Calculated properties

bare Co(0001), surface Co atom (bonded to 9 Co, and to 2 C of the adsorbate; 0.1 Å above the adsorbate-free surface's top heavy atom; one of 2 alike) beside reacted MgCp2 (split into C5H5Mg (on Co) and C5H5 (on Co)), coverage 1.19 per nm²; r2SCAN+rVV10 (remark: other products may be lower); lower end of the Co–Co bond-length range 2.44 Å; d_max(Co–Co) 2.54 Å; minimum Co–C bond distance to the adsorbed species 2.08 Å; longest Co–C bond length to the adsorbate 2.29 Å